According to LDA, CsLiHgF6 (P-31c) (remark: doubtful: it includes the strain energy of another functional's geometry) has a heat of formation of -2.01 eV per atom.

According to LAK, CdHgSeTe (Pmm2) has a heat of formation of -0.37 eV per atom.

At the vdW-DF-C09 level, Pd2AgAuZn (Cmcm) (remark: doubtful: it includes the strain energy of another functional's geometry) shows a heat of formation of -0.30 eV per atom.

According to MS-PBEl, Ca2ZrSnPN3 (Pm) (remark: doubtful: it includes the strain energy of another functional's geometry) has a heat of formation of -0.70 eV per atom.